DFT results

formula  symmetry  case  method  result
zincblende gallium arsenide  F-43m  [110], [001] shear strain component = +2.25%  PBE+D3  strain energy Es 2.023 meV/atom; shear stress 1.177 GPa
CsN2  I4/mmm  in the unit cell of CsO2  r2SCAN meta-GGA  mean distance to the closest neighbouring atom 1.784 angstrom; d_avg (N site to first-shell neighbours) 1.155 angstrom
rorisite (CaFCl)  P4/nmm  ε_biax = -1.5% in the (001) plane  DFT (PBEsol)  relative change in the (001) interplanar spacing 2.158 %
Cu3In2GaO6  C2/m  -  PET-OMAD-S (machine-learned potential)  volume per atom 12.7 Å³/atom